When the (100) surface plane of SnFe₈ [I4/mmm] (11.3-Å-thick slab) is calculated with PBEsol (remark: doubtful), the magnetic moment per atom is 1.40 μB/atom.

We ran r2SCAN+D3(BJ) on the (10-10) surface of Nb2Cu3Al [P63/mmc] (12.8 Å film) and found that its magnetic moment per atom is 0.17 μB/atom.